| compound | space group | case | measured | method | remark | result |
|---|---|---|---|---|---|---|
| Cd<sub>4</sub>S<sub>3</sub>Se | No. 156 | Se<sub>S</sub><sup>×</sup> (site 2 of 3), periodic cell with 32 atoms | - | DFT (LDA) | - | calculated widest gap near the Fermi level 0.620 eV; calculated gap between filled and empty levels 0.620 eV |
| MnFeNi(110) | No. 47 | 4.0 Å thick | - | DFT-PBEsol | doubtful | density of states within about 0.2 eV of the Fermi level 1.293 states/eV per atom; spin polarisation near the Fermi level -13.70 %; largest spin moment on one atom 3.016 μB |
| BaSr2Ti2SnO9 | P3m1 | - | - | HSEsol | - | calculated widest gap near the Fermi level 3.944 eV; calculated gap between filled and empty levels 3.944 eV |
| MgSn<sub>2</sub>Br<sub>6</sub> | No. 162 | - | - | DFT-PBEsol | - | lowest optical phonon at the zone centre (negative if imaginary) 22.53 cm⁻¹ |
| VCoSi | Pnma | (100) surface, 8.8 Å film | - | BLYP | - | calculated band gap 0.00 eV |
| MnB | - | (001) film, about 8 Å thick | - | DFT-PBE | - | lattice constant a 2.981 Å; lattice constant b 5.442 Å; mean distance to the nearest neighbour 1.935 Å; height between the outermost atoms 7.014 Å |
| InAlAsSb(11-20) | No. 160 | 7.9 Å thick | - | DFT-PBE | - | surface energy 0.24 J/m2 |
| HfTe2 | P-3m1 | sheet, 1 layer | - | DFT-r2SCAN | - | work function 4.77 eV |
| W<sub>4</sub>SSe<sub>7</sub> | No. 8 | free-standing 2D crystal, 1-layer | - | SevenNet-l3i5+D3(BJ) (machine-learned potential) | - | cleavage energy 0.58 J/m2 |
| BiSbSeTe<sub>2</sub> | No. 12 | free-standing 2D crystal, 1-layer | - | PBE+D3 | - | electron affinity 4.21 eV |
| BaPb<sub>2</sub>Zr<sub>2</sub>TiO<sub>9</sub> | No. 156 | - | - | DFT-PBE | - | formation energy -2.70 eV/atom |
| AuIn(110) | No. 123 | 10.7 Å thick | - | DFT-PBE | - | surface energy 0.32 J/m2 |
| 3R-tungsten disulfide | - | free-standing 2D crystal, 1-layer | - | vdW-DF | - | hole mass (harmonic mean over directions) 2.032 m_e |
| TiRuNiAl | No. 99 | - | - | DFT-PBEsol | - | lattice constant a 3.038 Å; lattice constant c 5.691 Å; density 7.417 g/cm³; mean distance to the nearest neighbour 2.554 Å; shortest distance between two atoms 2.541 Å |
| θ-Al<sub>2</sub>Cu(101) | No. 140 | 7.5 Å thick | - | PET-OMat-S (machine-learned potential) | - | surface energy 1.06 J/m2 |
| Cd2AsBr | P3m1 | (11-20) surface, 6.7 Å film | - | PBEsol+D3(BJ) | - | calculated smallest direct gap 1.114 eV |
| Li<sub>4</sub>BrCl<sub>3</sub> | No. 221 | - | - | DFT (LDA) | doubtful | electron effective mass 0.41 m_e |
| barium disilicide(11-20) | No. 191 | 6.2 Å thick | - | PW91 | doubtful: it includes the strain energy of another functional's geometry | surface energy 0.39 J/m2 |
| PtAgCuZn(110) | No. 25 | 11.2 Å thick | - | DFT-r2SCAN | - | surface energy 1.19 J/m2 |
| VNbO<sub>4</sub> | No. 119 | - | - | DFT-PBEsol | - | density of states within about 0.4 eV of the Fermi level 0.529 states/eV per atom; spin polarisation near the Fermi level 86.62 %; largest spin moment on one atom 1.330 μB |
| boron nitride | No. 42 | - | BN (phase not stated): formation enthalpy = -248.3 kJ/mol (298 K) | DFT (LDA) | doubtful: it includes the strain energy of another functional's geometry | formation energy -1.50 eV/atom |
| Ga<sub>2</sub>PAs | No. 160 | - | - | DFT (LDA) | - | lattice constant a 3.888 Å; lattice constant c 38.06 Å |
| Mg<sub>2</sub>PCl | No. 160 | Se<sub>Cl</sub>, site fraction 1/7 | - | DFT-PBE | - | lattice constant a 4.216 Å; lattice constant c 20.41 Å; mean distance from the doped site to its 4 nearest neighbours 2.617 Å; change in volume per atom 0.653 % |
| zirconia(100) | No. 12 | 12.6 Å thick | - | DFT-r2SCAN | - | mean distance to the nearest neighbour 2.003 Å; distance between the film's outermost nuclei 10.90 Å; shortest distance between two atoms 1.904 Å |